{"compound": "InBAl2N4", "space_group": "P3m1, trigonal", "method": "DFT-HSE06", "calculated lowest direct band-gap energy E_dir [eV]": 2.315}
{"compound": "WMoO6", "space_group": "P4cc", "system": "-1.5% biaxial strain in the (100) plane, other dimensions held", "method": "DFT-PBEsol", "ΔE vs. the undeformed cell [meV atom⁻¹]": 3.397, "mean in-plane stress σ∥ (positive = tensile) [GPa]": -2.884}
{"compound": "ordered AuI0.5Br0.5", "space_group": "I41md, tetragonal", "method": "optB88-vdW", "remark": "doubtful: it includes the strain energy of another functional's geometry", "formation energy per atom [eV/atom]": -0.24}
{"compound": "In2PSb", "space_group": "P-4m2", "system": "P-4m2 order with 67% unlike pairs", "method": "DFT (LDA)", "remark": "doubtful: it includes the strain energy of another functional's geometry", "total-energy difference E − E(ordered Pmm2) [meV atom⁻¹]": 3.732}
{"compound": "ordered Sn0.5Si0.5O2", "space_group": "R-3m, rhombohedral", "method": "MACE-MPA-0 (machine-learned potential)", "formation energy per atom [eV/atom]": -2.01}
{"compound": "Ba2LaNbO6", "space_group": "C2/m", "system": "-1% biaxial strain in the (001) plane", "method": "DFT-PBEsol", "longest O–neighbour distance in the first coordination sphere [Å]": 1.997, "out-of-plane strain ε⊥ for the (001) orientation [%]": 1.043}
{"compound": "Pt2Pb7Sn", "space_group": "Cm", "system": "+0.5% biaxial strain in the (001) plane", "method": "DFT-PBEsol", "longest Pt–neighbour distance in the first coordination sphere [Å]": 2.952, "out-of-plane strain ε⊥ for the (001) orientation [%]": -0.509}
{"compound": "WMoGeSi3", "space_group": "Cm, monoclinic", "system": "biaxial ε∥ = +2%, (001) plane", "method": "PET-MAD-S 1.6 (machine-learned potential)", "ΔE vs. the undeformed cell [meV atom⁻¹]": 14.34, "mean in-plane stress σ∥ (positive = tensile) [GPa]": 8.091}
{"compound": "MgHgS2", "space_group": "P-4m2", "system": "-3.6% biaxial strain in the (001) plane", "method": "DFT-PBEsol", "remark": "without LO-TO splitting", "top zone-centre optical mode [cm^-1]": 350}
{"compound": "VN", "space_group": "P63/mmc", "system": "on the lattice of MoN", "method": "DFT-PBE", "N(E) within ~0.2 eV of EF [states/eV per atom]": 0.465, "average electron speed at the Fermi level [10⁵ m/s]": 2.645}
{"compound": "HfW", "space_group": "Cmmm, orthorhombic", "method": "DFT-PBEsol", "calculated electronic band gap [eV]": 0.00}
{"compound": "α-SnSe", "space_group": "Pnma", "system": "+1.5% uniaxial strain along [010]", "method": "LDA (VWN)", "electron effective mass m* [m0]": 0.13}